Calculated properties

wurtzite BeO, (B_Be–B_Be) defect complex, charge 0, atom: B with 3 O at 1.40 to 1.64 Å and 1 B at 1.73 Å, part of the defect | r2SCAN | net Bader charge on B in the ground state 1.61 e
V2N [P-31m], B migration by the interstitial mechanism, at the highest saddle for diffusion within the (001) plane, B next to 6 V | r2SCAN | B Bader charge -0.96 e | volume of the B atom's Bader basin 9.8 Å³
hexagonal BN, (Al_B–C_N) defect complex, +1 charge state, lattice parameters fixed at experimental values | r2SCAN | atoms-in-molecules (AIM) charge of one boron atom 3.1 Å from the defect's center 2.21 e | average Bader charge of 2 N atoms 3.4 Å from the defect center -2.15 e | average Bader charge of 2 B atoms 3.4 Å from the defect center 2.21 e | average Bader charge of 2 N atoms 3.6 Å from the defect center -2.21 e
Mo [Im-3m], B_i, supercell with 108 lattice sites | r2SCAN | B Bader charge -1.00 e | shortest B-Mo interatomic distance 1.99 angstrom | CN(B) 6 | relaxation volume 10 Å³ | minimum principal value of the elastic dipole tensor Pij 11.3 eV | middle eigenvalue of the elastic dipole Pij 11.3 eV
CoSi2 [Fm-3m], boron trapped by the silicon vacancy, 4 Co and 3 Si around the boron atom | r2SCAN | B Bader charge -0.26 e | volume of the B atom's Bader basin 9.2 Å³
additional B atom in a-Ru50Ta50, in one cell, at the highest saddle of the easiest endless path, with nearby atoms Ru 1.97, Ru 2.00, Ru 2.00, Ta 2.25, Ru 2.51 Å away | r2SCAN (remark: a learned potential made the glass) | net Bader charge of the boron atom -0.19 e | approximate partial atomic volume of boron 9.1 Å³ | maximum host-atom displacement (Ru atom) 0.55 angstrom
hydroxylated wurtzite ZnO(0001), with 5.6 bridging OH per nm², B atom (in B2H6; bonded to 4 H) of reacted B2H6 (rearranged), coverage 0.92 per nm² | r²SCAN on r²SCAN+rVV10 geometries (remark: the slab has an unscreened polarization field; other products may be lower) | B Bader charge (ground state) 1.76 e | Bader charge of B with the core hole (hole charge included) -0.01 e | ΔN_Bader of the adsorbate (core-hole state minus ground state, overestimates charge transfer) 0.22